Computed values

| formula | symmetry | system | theory | remark | result |
|---|---|---|---|---|---|
| LiFeAl2O6 | C2/m | - | PBEsol+SOC | not the ground state | maximum local spin moment 2.365 Bohr magnetons; maximum absolute site-resolved orbital moment m_orb 0.007 Bohr magnetons |
| AgCu4Ti | F-43m, No. 216 | Li_{Cu} center, on 1 of 16 sublattice sites | DFT-HSE06 | - | density of states within about 0.4 eV of the Fermi energy 0.414 states/eV per atom |
| La6ZnIn | I4/mmm | (100) surface, 13.2 Å film | DFT-r2SCAN | - | specific surface energy 0.69 J m-2 |
| AgPt8 | P-31m, No. 162 | - | EAM (force field) | without LO-TO splitting | maximum zone-center phonon frequency (no LO-TO splitting) 178 cm-1 |